Calculated properties

| Compound | Symmetry | Case | Functional | Remark | Result |
|---|---|---|---|---|---|
| (0001)-oriented β-Si₃N₄ with 6.0 NH₂ and 6.0 NH surface species per nm² | - | band of the symmetric N-H stretch of weakly hydrogen-bonded NH2 bonded to Si (one mode per cell) at the reacting site after the step N-HfCl3* + N2H4 → N-HfCl2(NHNH2)* + HCl (earlier: HfCl4 binds at N-H and loses Cl as HCl), 1.5 nm² cell | rev-vdW-DF2 | not checked against measurements; the product may have lower forms | integrated IR absorption intensity per cell, polarised along the surface normal 5.3 km/mol |
| Cd-doped zinc-blende ZnS (33.3% of cations replaced) | - | stress-free, one quasi-random Zn32Cd16S48 cell | r2SCAN+rVV10 | - | average AIM (Bader) charge of Zn 0.97 e; average AIM (Bader) charge of Cd 0.93 e; average AIM (Bader) charge of S -0.95 e |
| amorphous In-Ga oxide (In:Ga = 1:2) | - | O atom (bonded to 1 In and 2 Ga; 3.60 Å from the defect) at an O vacancy (charge +2; the missing O was bonded to 2 In and 1 Ga; nearest metals In at 1.6 Å, Ga at 2.6 Å, In at 2.6 Å, Ga at 3.1 Å and Ga at 3.6 Å) | LAK on r2SCAN geometries | such values missed their lab check; a learned potential made the glass; includes a lasting rearrangement of the glass | ¹⁷O C_Q 5.16 MHz |
| theta-alumina | - | F_O–F_O pair, in its lowest form at each charge | HSE | the supercell may bias an open shell's anisotropy; not checked against measurements | slope of defect formation energy vs. (001) biaxial tensile strain, charge state -1, Fermi level at VBM -52 meV/%; dE_f/dε (uniaxial stress ∥ [100], tensile ε > 0, q = -1, E_F = E_VBM) -31 meV/% |
| HfSiO₄ (hafnium silicate) | I4₁/amd, no. 141 | vacancy-mediated N diffusion on the O sublattice, path: the lowest for long-range travel along one line, charge -1 | r²SCAN | not checked against measurements | migration energy 4.06 eV |
| hexagonal AlN (layered, sheets fixed flat) with an average Y cation-site occupancy of 8.33% and the dopants in successively filled adjacent layers perpendicular to c | - | stress-free, Al44Y4N48 cell | DFT-LDA | not checked against measurements | a-axis length 3.344 Å; c-axis lattice parameter 4.185 Å |
| a-InZnO (In:Zn = 2:1) | - | O atom (bonded to 3 In; to 4 In without the defect; 2.61 Å from the defect) at an O vacancy (charge +2; the missing O was bonded to 2 In and 1 Zn; nearest metals Zn at 1.5 Å, In at 2.1 Å, Zn at 2.7 Å, In at 2.9 Å and Zn at 3.1 Å) | LAK on r2SCAN geometries | such values missed their lab check; a learned potential made the glass | ¹⁷O C_Q 2.13 MHz |
| amorphous indium gallium zinc oxide with an atomic ratio of In:Ga:Zn = 1:2:1 | - | 36 Ga atoms, defect-free, quenched sample 8 | r²SCAN | not checked against measurements; a learned potential made the glass | initial-state Ga 1s core-electron binding energy (CEBE) relative to the mean of all Ga atoms, averaged across the 18 with bonds to 4 O -0.03 eV; initial-state Ga 1s core-electron binding energy (CEBE) relative to the mean of all Ga atoms, averaged across the 16 with bonds to 5 O 0.05 eV |
| CH₃CHI adsorbed on ethylbenzene-precovered Ru(0001) (1.3 PhEt/nm²) | - | 1.59 nm² cell, PhEt: ethylbenzene | RPBE//rev-vdW-DF2 | the same calculation in rev-vdW-DF2 missed its lab check on clean surfaces; an adsorbed state may be short-lived | reaction energy to form it from the gases CH₄, HI and H₂ 3.40 eV |
| Ir monomer on Hf(0001) | - | - | RPBE | the same calculation in r2SCAN+rVV10 missed its lab check on metal adatoms; the slab's magnetism may be an artefact | energy of adsorption from the free atom (negative for stable adsorption) -7.836 eV |
| Mg/Hf co-substituted wurtzite-type AlN with cation fractions x_Mg = 25% and x_Hf = 25% and the dopants segregated into completely filled [0001] columns | - | stress-free, Al24Mg12Hf12N48 cell, lowest unconstrained path found for polarization reversal in 48 formula units | HSE06 on r2SCAN+rVV10 geometries | - | calculated bandgap (at the transition state) 3.2 eV |
| Zr (zirconium) | P6₃/mmc, no. 194 | solute Au atoms | optB86b-vdW on r2SCAN geometries | the same calculation in r2SCAN missed its lab check on differences between solutes | equilibrium activation energy for diffusion by the vacancy mechanism, relative to its most stable site 2.93 eV |
| HF₂⁻-induced cleavage of the Si-C bond of SiF₃-CH₂F in water (cluster model of an as-deposited or plasma-treated low-k film) | - | 3 further explicit waters, etchant at 1 mol/L, associative path | DLPNO-CCSD(T)/CBS//B3LYP-D4 plus ωB97M-V/SMD solvation | this method missed its lab check; no saddle was found, so a constrained structure stands in for it | G_rel of the Si–F bond-forming, H-transfer transition state TS1 (25 °C, zero at separated reactants) 30.9 kJ mol⁻¹ |
| aqueous cleavage of the Si-O bond of Si(OH)3-OB(OH)3⁻ (a cluster model of borosilicate glass) by HF2⁻ with NH4⁺ | - | 3 further explicit waters, etchant at 1 mol/L, its parts already together, associative path | PBE0-D3(BJ)/SMD//B3LYP-D4 | this method missed its lab check | Gibbs free energy barrier at 25 °C (largest rise from the reactants or any preceding minimum) 49.4 kJ mol⁻¹; per-bond log10 TST rate (rate in s⁻¹) for 1 M preassociated etchant at T = 25 °C 4.1 |
| amorphous Y2Si2O7 | - | one Ne atom, at one cell's lowest site, centred 2.57 Å from the nearest atom of the undisturbed glass, closest contact Ne to O 2.63 Å | PBE0-D3(BJ) on r2SCAN+rVV10 geometries | not checked against measurements; a learned potential made the glass | gas insertion energy E_ins (w.r.t. the free gas, negative for binding) 0.06 eV |
| beta-gallium oxide | - | vanadium substituting for Ga, charge +1, spin 1/2, on the Ga site with 6 O at a mean 2.00 Å, about Cs symmetry, nucleus: Ga with 4 O at 1.83 to 1.88 Å, 3.47 Å from the atom with the most spin, mean of 2 alike | PBEsol on HSE06 geometries | the isotropic part lacks core polarization | A_iso(⁶⁹Ga) 7.73 MHz; Ga-69 dipolar hyperfine constant A_dip (A∥ = A_iso + 2A_dip) 0.65 MHz |